Computed values

AM05 gives Mn5Si3-type Zr5Si3 (P63/mcm) a DOS within ~0.4 eV of EF of 0.539 states/eV per atom. r2SCAN gives the (100) facet of Rh3 W1 (Pmmn, orthorhombic) (slab thickness = 6.5 Å) a surface energy γ of 2.7 J m⁻². PBEsol gives the (110) facet of Fe2 Mn1 Ni2 Pt1 (P4mm, tetragonal) (slab thickness = 3.7 Å) (remark: not the ground state) a computed energy band gap of 0.0 eV. HSE06 predicts that a neutral Co vacancy (next to 4 Co, 2 Nb, 4 Ru and 2 Ta) in Ta2NbRu4Co5 (Pm) (24-atom cell) has a DOS within ~0.4 eV of EF of 0.631 states/eV per atom.